{"formula": "Ca4Sn2SeO7", "sg": "Pm", "xc": "DFT (r2SCAN)", "first-shell ⟨d⟩ at the O site [Å]": 2.337}
{"formula": "Ag2KO4V", "sg": "No. 121", "xc": "DFT (r2SCAN)", "hole conductivity effective mass (directional harmonic mean) [m₀]": 1.087}
{"formula": "AlPdRh2", "sg": "No. 123", "xc": "DFT (r2SCAN)", "volumetric mass density [g/cc]": 10.12, "mean nearest-neighbour distance [Å]": 2.673, "cell parameter a [Å]": 3.907, "lattice parameter c [Å]": 3.649, "⟨dNN⟩ (Pd site, 8-fold coordination) [Å]": 2.673}
{"formula": "BiCu3Se4", "sg": "No. 12", "xc": "DFT (PBEsol)", "volumetric mass density [g/cc]": 7.530, "mean nearest-neighbour distance [Å]": 2.493, "cell parameter a [Å]": 10.32, "cell length b [Å]": 7.602, "lattice parameter c [Å]": 4.031, "conventional-cell β [deg]": 93.66}
{"formula": "Ag2ZnPbTe4", "sg": "I-42m", "case": "at 1 GPa", "xc": "MACE-MPA-0 (machine-learned potential)", "remark": "without LO-TO splitting", "maximum zone-center phonon frequency (no LO-TO splitting) [cm^-1]": 176}
{"formula": "IrRhAgGa", "sg": "F-43m", "case": "on the lattice of IrRhZnGa", "xc": "hybrid DFT (HSE06)", "calculated energy gap [eV]": 0.0}
{"formula": "CdS7Zn6", "sg": "No. 160", "xc": "DFT (r2SCAN)", "formation enthalpy [eV/atom]": -1.0}
{"formula": "PbPdS4", "sg": "No. 12", "case": "constrained to the PdSnS4 lattice", "xc": "r2SCAN+rVV10", "calculated energy gap [eV]": 0.4}
{"formula": "Ba2O5Tl2", "sg": "No. 46", "xc": "DFT (PBEsol)", "frequency of the lowest Γ-point optical mode (negative values denote imaginary frequencies) [cm^-1]": -191.2}
{"formula": "At3La", "sg": "No. 63", "xc": "r2SCAN+D3(BJ)", "remark": "without LO-TO splitting", "maximum zone-center phonon frequency (no LO-TO splitting) [cm^-1]": 132}
{"formula": "matlockite-type BaClF", "xc": "HSE12s", "frequency of the lowest Γ-point optical mode (negative values denote imaginary frequencies) [cm^-1]": 81.65}
{"formula": "Ga2S3SeTl2", "sg": "No. 160", "xc": "r2SCAN+D3(BJ)", "calculated direct band gap [eV]": 0.422}